- rhombohedral Mg₂CrMn₃S₈ (R-3m, rhombohedral), neutral antisite chromium on the magnesium sublattice, 28-atom cell: PBEsol mean outward relaxation of the nearest neighbours around the defect -0.106 Å, maximum change in position of a host atom 0.157 Å
- hexagonal V₄AuSiC₂ (P-6m2, hexagonal), neutral antisite vanadium on the gold sublattice, 32-atom cell: r2SCAN mean outward relaxation of the nearest neighbours around the defect -0.025 Å, maximum change in position of a host atom 0.052 Å
- rhombohedral Ta₂V₃W (R-3m, rhombohedral), neutral vacancy on the vanadium sublattice, 24-atom cell: r2SCAN mean outward relaxation of the nearest neighbours around the defect -0.130 Å, maximum change in position of a host atom 0.170 Å
- trigonal ZrSnPt₂S₈ (P-3m1, trigonal), neutral antisite platinum on the sulfur sublattice (site 2 of 4), 36-atom cell: r2SCAN+D3(BJ) mean outward relaxation of the nearest neighbours around the defect -0.193 Å, maximum change in position of a host atom 0.257 Å